Calculated properties

| formula | space group | case | method | remark | result |
|---|---|---|---|---|---|
| aluminum indium vanadium oxide AlInV$_{2}$O$_{8}$ | #12 | - | DFT-r2SCAN | doubtful | CBM effective mass 4.85 m_e |
| MnSe | P63mc | (10-10) surface, 3.6 Å film | DFT-PBEsol | not the ground state | E$_{surf}$ 0.39 J m⁻² |
| Ag-Al compound Ag$_{3}$Al$_{5}$ | #1 | neutral aluminum vacancy (site 5 of 5), 32-site supercell, μ_Ag at the Ag-rich limit | r²SCAN-L | doubtful: it includes the strain energy of another functional's geometry | E$_{f}$ 0.84 eV |
| TiNbCSn | #187 | - | DFT-PBEsol | - | near-Fermi-level density of states (DOS, window half-width ≈ 0.4 eV) 0.523 states/eV per atom |
| Ni-Ag-Cu-Al compound Ni$_{2}$AgCuAl$_{6}$ | #156 | neutral aluminum vacancy (next to 1 Ag, 6 Al and 4 Ni), 40-atom simulation cell, with respect to the elemental phases | DFT (LDA) | doubtful: it includes the strain energy of another functional's geometry | E$_{f}$ 2.20 eV |
| (010)-oriented ordered InP$_{0.25}$As$_{0.75}$ surface | #8 | 8.5 Å slab | DFT-r2SCAN | - | ionisation energy 5.22 eV |
| NaAgCdSe2 | P3m1 | (11-20) surface, 8.7 Å film | rMS-RPBEl | doubtful: it includes the strain energy of another functional's geometry | E$_{surf}$ 0.20 J m⁻² |
| zirconium titanium tin sulfide ZrTiSnS$_{6}$ | - | bromine-for-sulfur substitution (site 1 of 2) in a sheet, substitution level 1/24 | DFT-HSE06 | doubtful: it includes the strain energy of another functional's geometry | substitution energy E$_{sub}$ -0.41 eV |
| Sc4AgAl3 | Pmmm | neutral Sc vacancy (next to 2 Ag and 6 Al), 32-atom cell, from the pure elements | r²SCAN+SOC | doubtful: it includes the strain energy of another functional's geometry | E$_{f}$ 1.49 eV |
| Au-Ag-Cu compound Au$_{5}$Ag$_{6}$Cu | #71 | - | PET-OMat-S (machine-learned potential) | without LO-TO splitting | maximum zone-center phonon frequency (no LO-TO splitting) 151 cm^-1 |
| Ga$_{4}$N$_{3}$P | #31 | neutral gallium vacancy (site 3 of 3), 32-atom simulation cell | DFT-r2SCAN | - | mean radial displacement of the defect's first coordination shell (positive outward) 0.309 Å; max. displacement of host atoms 0.375 Å |
| hexagonal perovskite Ba$_{3}$LaRu$_{2}$O$_{9}$ | - | neutral ruthenium-on-barium antisite defect (9-fold site), 30-atom simulation cell, with respect to the elemental phases | MACE-MPA-0 (machine-learned potential) | - | E$_{f}$ 7.19 eV |
| titanium gallium carbide Ti$_{6}$Ga$_{2}$C | #225 | (111) facet, 18.7 Å slab | DFT-r2SCAN | - | magnetic moment per atom 0.41 μB/atom |
| magnesium scandium hafnium oxide MgSc$_{2}$HfO$_{6}$ | #146 | neutral scandium-on-hafnium antisite defect, 40-atom simulation cell | DFT-r2SCAN | - | total magnetization of the cell 0.999 μ_B; highest spin moment of any atom 0.141 μ_B |
| potassium sodium lithium telluride K$_{2}$NaLiTe$_{2}$ | #115 | neutral tellurium vacancy, 24-atom simulation cell | DFT-PBEsol | - | computed largest energy gap near the Fermi level 1.098 eV; computed gap between the highest occupied and lowest unoccupied levels 0.685 eV |
| Al$_{5}$GaP$_{5}$As | #1 | - | GW (G₀W₀@r²SCAN) | - | computed band-gap energy 2.40 eV |
| Co2PtNi3Al6 | P2/m | (100) surface, 18.3 Å film | DFT-PBEsol | - | work function φ 4.83 eV |
| Ti-Cu-Al compound TiCuAl | #187 | neutral copper-on-aluminum antisite defect, 36-atom simulation cell, with respect to the elemental phases | DFT-r2SCAN | - | E$_{f}$ 1.13 eV |
| SiC | - | phosphorus-for-silicon substitution in a sheet, doped with 2.78% phosphorus | WC | - | electron affinity 2.85 eV |
| Sc-Pt-Ni-Ga compound ScPtNiGa | #186 | - | MACE-MPA-0 (machine-learned potential) | - | lowest zone-center optical phonon frequency (negative if imaginary) 63.52 cm^-1 |
| Mg-Au-In compound Mg$_{3}$Au$_{2}$In | #123 | (101) facet, 9.4 Å slab | DFT-HSE06 | - | computed band-gap energy 0.00 eV |
| Zr$_{2}$Ru$_{3}$NiSi$_{2}$Ge | #38 | - | DFT-HSE06 | - | heat of formation -0.73 eV/atom |
| Ta-Co-Ni compound TaCoNi$_{2}$ | - | (100) surface slab, thickness ≈ 7 Å, Mn substituted for the outermost Co | DFT-r2SCAN | - | magnetic moment per atom 0.57 μB/atom |
| Tl2ReCl2Br4 | C2/m | (110) surface, 11.5 Å film | r²SCAN+rVV10 | not the ground state | E$_{surf}$ 0.17 J m⁻² |
| Au-Cu-In-Sn compound Au$_{2}$Cu$_{3}$InSn$_{6}$ | #8 | neutral copper vacancy (next to 1 Au, 1 Cu and 6 Sn), 36-atom simulation cell, with respect to the elemental phases | DFT-PBEsol | - | E$_{f}$ 0.31 eV |
| KAcSeTe | #160 | - | DFT-r2SCAN | - | CBM effective mass 0.53 m_e |
| Ru-Pt compound Ru$_{5}$Pt$_{3}$ | #35 | neutral platinum-on-ruthenium antisite defect (next to 5 Pt and 7 Ru), 32-site supercell, μ_Ru at the Ru-rich limit | PET-MAD-S 1.6 (machine-learned potential) | - | E$_{f}$ -0.24 eV |
| In$_{5}$GaN$_{4}$As$_{2}$ | #8 | neutral lithium in an interstitial position, 24-atom simulation cell | DFT-r2SCAN | - | near-Fermi-level density of states (DOS, window half-width ≈ 0.4 eV) 0.091 states/eV per atom |
| CaPd2GeSi | I4mm | Al substituting for Si, 1 in 5 | SG4 | - | substitution energy E$_{sub}$ 0.36 eV |
| W-Rh-Pt compound WRhPt | #107 | (100) facet, 5.5 Å slab | MS-PBEl | - | work function φ 4.52 eV |
| Ni-Cu compound Ni$_{4}$Cu | #139 | - | EAM (force field) | - | elastic modulus C$_{44}$ 117.5 GPa; Hill-averaged Poisson ratio 0.289; polycrystalline longitudinal sound velocity 5.556 km s⁻¹; speed of sound (shear waves, polycrystal) 3.027 km s⁻¹; θ$_{D}$ from the mean sound velocity 451.0 K |
| (010)-oriented YScFe$_{2}$CGe$_{2}$ surface | #8 | 7.7 Å slab | DFT-PBEsol | - | E$_{surf}$ 2.28 J m⁻² |